Calculated properties

chalcopyrite BeSnP2, Sb_Sn by r2SCAN, against HSE06's band edges -> donor level below the CBM 0.27 eV, depth of the defect's deepest level from the nearer band edge 0.27 eV
Cu2 P7 (space group C2/m), Zr_P by r2SCAN, against HSE06's band edges -> donor level below the CBM 0.68 eV, acceptor transition level relative to the valence band maximum 1.21 eV, depth of the defect's deepest level from the nearer band edge 0.60 eV
cinnabar (mercury sulfide) (space group P3_221), O_i by r2SCAN+rVV10, against HSE06's band edges -> donor level below the CBM 1.91 eV, depth of the defect's deepest level from the nearer band edge 0.30 eV
Hg2 Mg1 S3 (space group Imm2), S_i by r2SCAN+rVV10, against HSE06's band edges -> donor level below the CBM 1.09 eV, depth of the defect's deepest level from the nearer band edge 0.45 eV
zinc-blende aluminum phosphide, Pd_Al by r2SCAN, against HSE06's band edges -> donor level below the CBM 1.59 eV, acceptor transition level relative to the valence band maximum 1.24 eV, peak emission energy E_em of the defect 1.09 eV, classical capture barrier 1.96 eV
Cu2 Ge1 S2 Te1 (space group Imm2), Ta_Cu by r2SCAN, against HSE06's band edges -> donor level below the CBM 0.51 eV, acceptor transition level relative to the valence band maximum 0.96 eV, depth of the defect's deepest level from the nearer band edge 0.50 eV, peak emission energy E_em of the defect 0.37 eV, classical capture barrier 0.24 eV
Ga1 La3 O6 (space group Cmc2_1), Na_i by r2SCAN, against HSE06's band edges -> donor level below the CBM 1.36 eV, acceptor transition level relative to the valence band maximum 4.12 eV, depth of the defect's deepest level from the nearer band edge 1.36 eV
Be1 Mg1 P4 Sn2 (space group I-4), vanadium substituting for Sn by r2SCAN, against HSE06's band edges -> donor level below the CBM 1.74 eV, acceptor transition level relative to the valence band maximum 1.00 eV, depth of the defect's deepest level from the nearer band edge 0.87 eV, peak emission energy E_em of the defect 0.83 eV, classical capture barrier 0.99 eV